DFT results

Al$_{4}$NiCo$_{2}$Ru (P4/mmm, No. 123), +1.2% equibiaxial strain in (100) by HSE03 => calculated band-gap energy 0.00 eV
PdIrFe$_{4}$Ge$_{2}$ (P$\bar{4}$m2, No. 115) by HSE06 => calculated band-gap energy 0.00 eV
SnTiSe4 (P-42c), at 3 GPa by HSE06 (remark: doubtful) => calculated band-gap energy 0.29 eV
Zn$_{3}$Cd$_{2}$MgTe$_{6}$ (Pmm2, No. 25) by DD-r2SCANH => calculated band-gap energy 2.33 eV
Na$_{5}$HF$_{4}$ (C2/m, No. 12), +1% equibiaxial strain in (010) by PBEsol => calculated band-gap energy 4.04 eV
TlZnTa$_{4}$C$_{2}$ (P$\bar{6}$m2, No. 187) by vdW-DF => calculated band-gap energy 0.00 eV
FeTeMoO6 (P21212) by r2SCANh (remark: not the ground state) => calculated band-gap energy 1.34 eV
VMo3Se7Te (P3m1) by LDA => calculated band-gap energy 0.00 eV
PbRuLa$_{3}$ (Pm$\bar{3}$m, No. 221) by r2SCAN => calculated band-gap energy 0.00 eV
AgNaI$_{6}$ (P$\bar{1}$, No. 2) by HSE06 => calculated band-gap energy 0.88 eV
ScOCl (Pmmn, No. 59) by HSE12 => calculated band-gap energy 6.48 eV
C$_{4}$H$_{12}$Br$_{4}$FeP (F$\bar{4}$3m, No. 216), under 0.5 GPa by HSE06+D3 => calculated band-gap energy 3.14 eV
MnRe2O8 (P-3m1), +0.5% biaxial strain in the (0001) plane by HSE06 (remark: not the ground state) => calculated band-gap energy 3.52 eV
HfAl2F8 (C2/m), -2% biaxial strain in the (010) plane by HSE06 => calculated band-gap energy 3.96 eV
Ga$_{2}$Pt$_{4}$ZrMg (Amm2, No. 38), ε$_{biax}$ = +3% in the (001) plane, all other strains zero by PBEsol => calculated band-gap energy 0.00 eV
Al$_{5}$In$_{2}$P$_{6}$As (R3m, No. 160) by HSE06 => calculated band-gap energy 1.97 eV